DFT results

bare W(110) slab, surface W atom (bonded to H and 10 W, and to C and Ga of the adsorbate; 0.1 Å above the adsorbate-free surface's top heavy atom; one of 2 alike) beside intact adsorbed GaMe3, 0.88 nm⁻² coverage by r2SCAN ΔSCF on r2SCAN+rVV10 geometries (remark: its lab check passed, but had no case like this; at best metastable, as a reacted form is lower) -> binding energy of the W 4f7/2 photoemission line (zero at the Fermi level, calibrated using one measured line) 31.32 eV, W 4f7/2 binding energy shift relative to the substrate peak -0.07 eV, initial-state contribution to the substrate-referenced tungsten 4f7/2 binding-energy shift 0.10 eV, final-state contribution to the W 4f7/2 core-level shift relative to the substrate peak -0.17 eV
clean GaAs(110), W atom (bonded to 6 F, and to As of the surface) of intact adsorbed WF6, 0.74 nm⁻² coverage by PBEsol ΔSCF on r2SCAN+rVV10 geometries (remark: its lab check passed, but had no case like this; its calibration, in a metal, may not carry over; less sure, as electrons probably drifted into a level that the hole pulls down; less sure for a transition metal in a compound) -> W 4f7/2 core-level binding energy (CLBE, from the surface's pre-adsorption vacuum level, aligned to one measured peak) 40.58 eV